1. hydroxylated α-Al2O3(0001), with 15.3 bridging OH per nm², O atom (in a molecule with no bond to the surface; bonded to C and Si; accepting 2 H bonds from O) of intact adsorbed SiMe3(OEt), coverage 0.73 per nm²: PBEsol ΔSCF on r²SCAN+rVV10 geometries (remark: its lab check passed, but had no case like this) core-level O 1s binding energy (from the vacuum level of the adsorbate-free surface, calibrated to one measured line) 536.89 eV, core-level O 1s binding-energy shift (relative to the substrate's own line) 2.55 eV
2. OH-terminated m-HfO2(001) (7.6 bridging OH nm⁻²), surface O atom (bonded to 2 Hf, and to Mg of the adsorbate; 0.7 Å below the adsorbate-free surface's top heavy atom; one of 2 alike) beside the adsorbed product of the step O-H* + MgCp2 → O-Mg(C5H5)* + CpH, surface coverage 0.95 nm⁻²: PBEsol ΔSCF on r²SCAN+rVV10 geometries (remark: its lab check passed, but had no case like this; the product may have lower forms) core-level O 1s binding energy (from the vacuum level of the adsorbate-free surface, calibrated to one measured line) 534.91 eV, core-level O 1s binding-energy shift (relative to the substrate's own line) -0.49 eV
3. (101)-oriented α-cristobalite SiO2 with 4.9 × 10¹⁴ surface NH2 groups/cm², O atom (bonded to N and Si of the surface) of reacted atomic O (turned into H2NO (with NH2 from the slab, on Si)), surface coverage 0.61 nm⁻²: PBEsol ΔSCF on r²SCAN+rVV10 geometries (remark: its lab check passed, but had no case like this; one of several forms of this termination; the surface is metastable, as it has a lower form; other products may be lower) core-level O 1s binding energy (from the vacuum level of the adsorbate-free surface, calibrated to one measured line) 537.23 eV, core-level O 1s binding-energy shift (relative to the substrate's own line) 0.88 eV
4. hydroxylated anatase TiO2(001), with 4.7 terminal OH per nm², O atom (bonded to H and O, and to Ti of the surface) of intact adsorbed H2O2, coverage 0.78 per nm²: r²SCAN ΔSCF on r²SCAN+rVV10 geometries (remark: the real surface's full reconstruction is left out; less sure, as electrons probably drifted into a level that the hole pulls down) core-level O 1s binding energy (from the vacuum level of the adsorbate-free surface, calibrated to one measured line) 540.24 eV, core-level O 1s binding-energy shift (relative to the substrate's own line) 4.58 eV, final-state (screening) part of the O 1s shift (relative to the substrate's own line) 2.01 eV